Simulation summary

We ran r2SCAN on r2SCAN+rVV10 geometries on a surface Pd atom (bonded to H and 9 Pd, and to Si of the adsorbate; 0.1 Å above the adsorbate-free surface's top heavy atom; one of 3 alike) beside reacted SiH3(NiPr2) (split into C6H14NSi (on Pd) and 3 × H (on Pd)) on adsorbate-free Pd (111) facet (0.95 nm⁻² coverage) (remark: other products may be lower) and found that its Bader charge of Pd (ground state) is -0.29 e, its Bader charge of Pd (with the core hole, counting its charge) is -0.01 e and its range of the initial-state Pd 3d5/2 shifts over the like atoms (highest less lowest) is 0.07 eV.

We ran r²SCAN on Pd_Ta substitutional defect in amorphous Ta4N (mean value over the sites sampled) (remark: a learned potential made the glass) and found that its Bader charge of Pd is -1.05 e, its Bader volume of Pd is 19.2 Å³, its magnetic moment of Pd is 0 μB and its distance from Pd to its nearest atom is 2.45 Å.